Calculated properties

r2SCAN molecular dynamics predicts that one impact of a neutral 25 eV Ar atom on (0001) surface of α-quartz SiO2 with 9.7 geminal silanols per nm², after 6.3 OH/nm² have been substituted by Cl (perpendicular incidence, aimed 0.1 Å off the highest Si atom, path 1.97 Å from Cl (2.7 Å above the top) and 1.32 Å from H (1.7 Å above the top), substrate at 0 K) (remark: not checked against measurements; one trajectory, not a mean) has an exit angle of the HCl (loose before the impact) ejected from the front (from the normal) of 75 degrees, an angle of reflection θr of Ar relative to the normal of 27 degrees and a change in flight direction of the Ar projectile on reflection of 153 degrees.